{"compound": "gaseous BO", "system": "name: boron monoxide", "method": "ωB97M-V//ωB97X-D3(BJ)", "B 2s share of the extra electron's orbital in the relaxed anion [%]": 62, "B 2p share of the extra electron's orbital in the relaxed anion [%]": 24, "O 2p share of the extra electron's orbital in the relaxed anion [%]": 6, "share of the extra electron's orbital in the relaxed anion that lies outside the free atoms' occupied shells [%]": 8, "root-mean-square radius of the extra electron's orbital in the relaxed anion [Å]": 1.4}
{"compound": "non-crystalline MgAl2O4", "system": "reaction Mg-O + H2O → Mg-OH + H-O of one molecule with one Mg-O bond, at one 2.14 Å bond picked for a low product, with the attacked Mg bonded to 5 O, and the leaving O to 2 Al and 2 Mg at angles of 106°, 116° and 130° to the bond", "method": "rev-vdW-DF2 on r2SCAN+rVV10 geometries", "remark": "the same calculation in r2SCAN+rVV10 missed its lab check on reaction energies; a learned potential made the glass; other bonds change too; the search is unsure in glasses with a metal; includes a lasting rearrangement of the glass", "reaction energy (from the free gas and the empty glass, negative if favourable) [eV]": -0.88}
{"compound": "anion dissociation (SnClI⁻ → SnI⁻ + Cl, gas phase)", "method": "ωB97M-V//ωB97X-D3(BJ)", "remark": "not checked against measurements", "dissociation energy at 0 K [eV]": 4.12}
{"compound": "the Σ3 (77-8)/(-1-14)[1-10] asymmetric tilt grain boundary in bcc Mo", "method": "DFT-PBEsol", "remark": "the same calculation in r2SCAN missed its lab check", "grain boundary energy [J/m²]": 0.945}
{"compound": "gas-phase reaction NbF5(AsH3) → NbF5 + AsH3", "method": "CCSD(T)//PBE0-D3(BJ)", "remark": "not checked against measurements", "bond dissociation enthalpy at 298 K [kJ/mol]": 38.7}
{"compound": "amorphous indium gallium zinc oxide with an atomic ratio of In:Ga:Zn = 1:2:1", "system": "O atom (bonded to 3 Ga; 2.58 Å from the defect) at an O vacancy holding two H (charge +2; as one H on metal and a hydroxyl; the missing O was bonded to 2 In, 1 Ga and 1 Zn; nearest metals Zn at 2.0 Å, Ga at 2.1 Å, In at 2.5 Å, In at 2.9 Å and Ga at 3.2 Å)", "method": "LAK on r2SCAN geometries", "remark": "such values missed their lab check; a learned potential made the glass", "quadrupole coupling C_Q of ¹⁷O [MHz]": 4.98}
{"compound": "solid Ru(C11H18)(cod) (C11H18 has SMILES C=C(CC(C)=C([CH2-])C)[C-](C)C)", "system": "molecular crystal, space group P21/c, 4 formula units per primitive cell", "method": "r2SCAN+rVV10//rev-vdW-DF2", "remark": "the same calculation in rev-vdW-DF2 missed its lab check on differences between like compounds", "static sublimation energy (no vibrations) [kJ/mol]": 131.9, "sublimation enthalpy at 298 K (estimated as the static energy minus 2RT) [kJ/mol]": 127.0}
{"compound": "antiparallel bilayer of HfS2 on GaS midway between AbbA BaC and AbbA CbA stacking", "system": "atomic planes listed from the bottom, A/B/C for anions, layers strained to share one in-plane unit cell", "method": "DFT (LDA)", "remark": "not checked against measurements", "energy relative to AbbA BaC stacking [meV per unit cell]": 3.51, "interlayer spacing between the facing atomic planes [Å]": 3.041, "electrostatic potential step (vacuum above minus below) [mV]": -72.6}
{"compound": "SiCl2I* -> SiClI* + Cl* on IrSi(011) with Si termination, in the b < a < c setting", "method": "rev-vdW-DF2", "Si-Cl distance in the transition state (breaking bond) [Å]": 2.35, "magnitude of the transition state's imaginary frequency (rigid slab) [cm-1]": 7, "net Bader charge on the adsorbate in the transition state [e]": 0.09, "zero-point correction to the forward barrier [eV]": -0.02}
{"compound": "gas-phase dissociative ionization e⁻ + V(iPr)Cl3 → V(iPr)Cl2⁺ + Cl + 2 e⁻", "method": "PBE0-D3(BJ)//ωB97X-D3(BJ)", "remark": "not checked against measurements", "thermochemical threshold energy at 0 K [eV]": 11.34}
{"compound": "Sc2BC2", "space_group": "I4/mmm", "system": "DFT-r2SCAN optimised crystal structure", "method": "PBEsol + Boltzmann transport with a constant relaxation time", "remark": "the same calculation in r2SCAN missed its lab check on Hall coefficients for a constant mean free path; a component's sign depends on the scattering that is assumed", "ordinary weak-field Hall coefficient at 295 K (negative if electron-like) (field along a) [×10⁻¹⁰ m³/C]": -0.350, "ordinary weak-field Hall coefficient at 295 K (negative if electron-like) (field along c) [×10⁻¹⁰ m³/C]": 1.79, "ordinary weak-field Hall coefficient at 295 K (negative if electron-like) (averaged over directions) [×10⁻¹⁰ m³/C]": 0.363}
{"compound": "reaction Ru(C6H6)(chd)* + O* → Ru(chd)* + cyclo[CH(O)CHCHCHCHCH]* on Ru(0001)", "system": "chd: 1,3-cyclohexadiene", "method": "RPBE//rev-vdW-DF2", "remark": "this method puts whole depositions too far uphill", "reaction energy (each species adsorbed separately) [eV]": -0.72}